[LAK on r²SCAN geometries] amorphous In-Zn-O with In:Zn = 1:2, Zn atom (bonded to 5 O; 3.71 Å from the defect) at an O vacancy holding two H (charge +2; as one H on metal and a hydroxyl; the missing O was bonded to 2 In and 2 Zn; nearest metals Zn at 1.9 Å, In at 2.0 Å, In at 2.3 Å, Zn at 3.0 Å and Zn at 3.5 Å) (remark: such values missed their lab check; a learned potential made the glass): ⁶⁷Zn quadrupole coupling C_Q (eQV_zz/h) = 19.4 MHz
[r²SCAN with semicore states] amorphous indium gallium zinc oxide with an atomic ratio of In:Ga:Zn = 5:1:3, Zn atom (bonded to 4 O at 1.93 to 2.06 Å), no defects, quench #4 (remark: such values missed their lab check; a learned potential made the glass): ⁶⁷Zn quadrupole coupling C_Q (eQV_zz/h) = -24.2 MHz
[r2SCAN] amorphous indium gallium zinc oxide with an atomic ratio of In:Ga:Zn = 1:3:6, Zn atom (bonded to 3 O; to 4 O without the defect; 2.49 Å from the defect) at an O vacancy holding two H (charge +2; as one H on metal and a hydroxyl; the missing O was bonded to 1 In, 1 Ga and 1 Zn; nearest metals Ga at 2.1 Å, Zn at 2.5 Å, In at 2.7 Å, Zn at 3.3 Å and Ga at 3.5 Å) (remark: such values missed their lab check; a learned potential made the glass): ⁶⁷Zn quadrupole coupling C_Q (eQV_zz/h) = 47.8 MHz, quadrupolar asymmetry parameter η_Q = 0.61
[r2SCAN] amorphous indium gallium zinc oxide with an atomic ratio of In:Ga:Zn = 1:1:2, Zn atom (bonded to 4 O; 2.30 Å from the defect) at interstitial H (charge -1; as a hydroxyl; nearest metals Zn at 2.3 Å, Zn at 2.3 Å, Ga at 2.5 Å, Ga at 2.8 Å and In at 3.0 Å) (remark: such values missed their lab check; a learned potential made the glass; metals trap two of the electrons, and in HSE06 such forms are almost never as stable as charge +1): ⁶⁷Zn quadrupole coupling C_Q (eQV_zz/h) = 18.1 MHz, quadrupolar asymmetry parameter η_Q = 0.43
[LAK on r²SCAN geometries] amorphous InGaZnO4 (cooled at 3 K/ps), Zn atom (bonded to 4 O; 3.51 Å from the defect) at an O vacancy holding one H (charge -1; as H on metal; the missing O was bonded to 1 Ga and 3 Zn; nearest metals Zn at 2.0 Å, Ga at 2.0 Å, In at 2.1 Å, Zn at 2.8 Å and Ga at 2.9 Å) (remark: such values missed their lab check; a learned potential made the glass; metals trap two of the electrons, and in HSE06 such forms are almost never as stable as charge +1; the sign means little, as η is near 1): ⁶⁷Zn quadrupole coupling C_Q (eQV_zz/h) = 15.5 MHz
[r2SCAN] amorphous indium gallium zinc oxide with an atomic ratio of In:Ga:Zn = 3:1:2, Zn atom (bonded to 4 O; 3.76 Å from the defect) at an O vacancy (charge +2; the missing O was bonded to 1 In, 1 Ga and 2 Zn; nearest metals Zn at 2.0 Å, Zn at 2.3 Å, In at 2.6 Å, Ga at 2.6 Å and In at 3.3 Å) (remark: such values missed their lab check; a learned potential made the glass): ⁶⁷Zn quadrupole coupling C_Q (eQV_zz/h) = -28.6 MHz, quadrupolar asymmetry parameter η_Q = 0.82
[HSE06 on r²SCAN geometries] amorphous indium gallium zinc oxide with an atomic ratio of In:Ga:Zn = 4:2:3, Zn atom (bonded to 4 O at 1.91 to 2.00 Å), no defects, quench #2 (remark: such values missed their lab check; a learned potential made the glass): ⁶⁷Zn quadrupole coupling C_Q (eQV_zz/h) = 20.4 MHz
[HSE06 on r²SCAN geometries] amorphous In-Zn-O with In:Zn = 1:5, Zn atom (bonded to 4 O at 1.93 to 2.01 Å) (the lower in coupling of 2 such), no defects, quench #1 (remark: such values missed their lab check; a learned potential made the glass): ⁶⁷Zn quadrupole coupling C_Q (eQV_zz/h) = -20.1 MHz
[r²SCAN with semicore states] amorphous indium gallium zinc oxide with an atomic ratio of In:Ga:Zn = 4:1:1, Zn atom (bonded to 5 O at 1.97 to 2.28 Å), no defects, quench #4 (remark: such values missed their lab check; a learned potential made the glass): ⁶⁷Zn quadrupole coupling C_Q (eQV_zz/h) = -18.1 MHz
[HSE06 on r²SCAN geometries] amorphous indium gallium zinc oxide with an atomic ratio of In:Ga:Zn = 1:1:4, Zn atom (bonded to 4 O; 3.24 Å from the defect) at an O vacancy (charge 0; the missing O was bonded to 1 In, 1 Ga and 1 Zn; nearest metals In at 1.9 Å, Zn at 2.0 Å, Ga at 2.0 Å, Zn at 3.2 Å and Zn at 3.3 Å) (remark: such values missed their lab check; a learned potential made the glass; it may ionize in a larger cell): ⁶⁷Zn quadrupole coupling C_Q (eQV_zz/h) = 8.2 MHz
[HSE06 on r²SCAN geometries] amorphous indium gallium zinc oxide with an atomic ratio of In:Ga:Zn = 5:1:6, Zn atom (bonded to 4 O; 3.42 Å from the defect) at an O vacancy holding one H (charge +1; as H on metal; the missing O was bonded to 2 In and 2 Zn; nearest metals Zn at 2.2 Å, In at 2.2 Å, Zn at 2.6 Å, Zn at 2.6 Å and In at 2.7 Å) (remark: such values missed their lab check; a learned potential made the glass): ⁶⁷Zn quadrupole coupling C_Q (eQV_zz/h) = -13.4 MHz
[r2SCAN] amorphous indium gallium zinc oxide with an atomic ratio of In:Ga:Zn = 2:2:1, Zn atom (bonded to 4 O at 1.92 to 2.07 Å), no defects, quench #1 (remark: such values missed their lab check; a learned potential made the glass): ⁶⁷Zn quadrupole coupling C_Q (eQV_zz/h) = 18.2 MHz, quadrupolar asymmetry parameter η_Q = 0.55
[LAK on r²SCAN geometries] amorphous In-Ga-Zn oxide (In:Ga:Zn = 2:1:2), Zn atom (bonded to 5 O at 1.97 to 2.20 Å), defect-free, quenched sample 1 (remark: such values missed their lab check; a learned potential made the glass; the sign means little, as η is near 1): ⁶⁷Zn quadrupole coupling C_Q (eQV_zz/h) = 23.4 MHz
[HSE06 on r²SCAN geometries] amorphous In-Zn-O with In:Zn = 1:1, Zn atom (neighbours O at 1.84, 1.87 and 1.91 Å; nearest metal Zn at 3.02 Å; 3.52 Å from the defect) at interstitial H (charge +1; as a hydroxyl; nearest metals Zn at 2.3 Å, Zn at 2.5 Å, In at 2.6 Å, Zn at 2.9 Å and In at 2.9 Å) (remark: such values missed their lab check; a learned potential made the glass): ⁶⁷Zn quadrupole coupling C_Q (eQV_zz/h) = 52.9 MHz, quadrupolar asymmetry parameter η_Q = 0.45
[r2SCAN] amorphous In-Zn-O with In:Zn = 1:3, Zn atom (bonded to 4 O at 1.95 to 2.01 Å), no defects, quench #1 (remark: such values missed their lab check; a learned potential made the glass): ⁶⁷Zn quadrupole coupling C_Q (eQV_zz/h) = 9.7 MHz, quadrupolar asymmetry parameter η_Q = 0.88
[LAK on r²SCAN geometries] amorphous indium gallium zinc oxide with an atomic ratio of In:Ga:Zn = 1:2:1, Zn atom (bonded to 4 O; 2.48 Å from the defect) at interstitial H (charge -1; as a hydroxyl; nearest metals Zn at 2.5 Å, Zn at 2.5 Å, Zn at 2.5 Å, Ga at 3.2 Å and Ga at 3.2 Å) (remark: such values missed their lab check; a learned potential made the glass; metals trap two of the electrons, and in HSE06 such forms are almost never as stable as charge +1; includes a lasting rearrangement of the glass): ⁶⁷Zn quadrupole coupling C_Q (eQV_zz/h) = -23.5 MHz
[HSE06 on r²SCAN geometries] amorphous Ga-Zn oxide (Ga:Zn = 1:2), Zn atom (bonded to 4 O at 1.91 to 2.08 Å), defect-free, quenched sample 1 (remark: such values missed their lab check; a learned potential made the glass): ⁶⁷Zn quadrupole coupling C_Q (eQV_zz/h) = 16.4 MHz
[HSE06 on r²SCAN geometries] amorphous indium gallium zinc oxide with an atomic ratio of In:Ga:Zn = 2:1:1, Zn atom (bonded to 4 O; 3.94 Å from the defect) at an O vacancy holding two H (charge 0; as two H on metals; the missing O was bonded to 4 In; nearest metals In at 1.9 Å, In at 2.4 Å, In at 2.6 Å, In at 3.5 Å and In at 3.6 Å) (remark: such values missed their lab check; a learned potential made the glass; includes a lasting rearrangement of the glass): ⁶⁷Zn quadrupole coupling C_Q (eQV_zz/h) = 19.5 MHz
[r2SCAN] amorphous Ga-Zn oxide (Ga:Zn = 1:1), Zn atom (bonded to 4 O; 3.74 Å from the defect) at an O vacancy holding one H (charge -1; as H on metal; the missing O was bonded to 2 Ga and 2 Zn; nearest metals Ga at 1.3 Å, Zn at 1.8 Å, Zn at 2.1 Å, Zn at 3.2 Å and Zn at 3.4 Å) (remark: such values missed their lab check; a learned potential made the glass; metals trap two of the electrons, and in HSE06 such forms are almost never as stable as charge +1): ⁶⁷Zn quadrupole coupling C_Q (eQV_zz/h) = 16.0 MHz, quadrupolar asymmetry parameter η_Q = 0.69
[HSE06 on r²SCAN geometries] amorphous indium gallium zinc oxide with an atomic ratio of In:Ga:Zn = 2:1:3, Zn atom (bonded to 5 O; 3.11 Å from the defect) at an O vacancy (charge 0; the missing O was bonded to 1 In and 2 Zn; nearest metals In at 1.2 Å, Zn at 2.3 Å, Zn at 2.4 Å, In at 3.0 Å and Zn at 3.1 Å) (remark: such values missed their lab check; a learned potential made the glass; includes a lasting rearrangement of the glass): ⁶⁷Zn quadrupole coupling C_Q (eQV_zz/h) = -15.4 MHz
[r2SCAN] amorphous Ga-Zn-O with Ga:Zn = 1:5, Zn atom (neighbours O at 1.96 and 1.96 Å; H at 1.62 and 1.72 Å; nearest metal Zn at 2.75 Å; 1.62 Å from the defect) at an O vacancy holding two H (charge 0; as two H on metals; the missing O was bonded to 4 Zn; nearest metals Zn at 1.7 Å, Zn at 1.8 Å, Zn at 2.8 Å, Zn at 2.9 Å and Zn at 3.7 Å) (remark: such values missed their lab check; a learned potential made the glass): ⁶⁷Zn quadrupole coupling C_Q (eQV_zz/h) = -16.2 MHz, quadrupolar asymmetry parameter η_Q = 0.46
[LAK on r²SCAN geometries] amorphous indium gallium zinc oxide with an atomic ratio of In:Ga:Zn = 1:3:2, Zn atom (bonded to 4 O at 1.89 to 2.08 Å), no defects, quench #2 (remark: such values missed their lab check; a learned potential made the glass): ⁶⁷Zn quadrupole coupling C_Q (eQV_zz/h) = 16.0 MHz